{"compound": "triclinic C₁₅H₁₆N₂O₃", "space_group": "P1̄", "method": "HSE06 hybrid DFT", "calculated least direct gap [eV]": 4.19, "calculated band gap with spin-orbit coupling [eV]": 4.16}
{"compound": "monoclinic Li₄AlCrO₆", "space_group": "C2", "method": "r2SCAN+U", "formation energy [eV/atom]": -2.40}
{"compound": "NiPdTe6", "space_group": "R-3", "method": "r2SCAN+rVV10", "plasma frequency [eV]": 4.18, "rms Fermi velocity [×10⁵ m/s]": 6.36, "resistivity times mean free path [×10⁻¹⁶ Ω m²]": 19.0, "lowest plasma frequency [eV]": 3.75, "highest plasma frequency [eV]": 4.93, "resistivity times mean free path along best axis [×10⁻¹⁶ Ω m²]": 14.6}
{"compound": "In2Ga3Sn", "space_group": "C2/c", "method": "r2SCAN meta-GGA", "reflectance (450 nm) [%]": 88, "reflectance (550 nm) [%]": 87, "reflectance (633 nm) [%]": 86, "reflectance (650 nm) [%]": 86}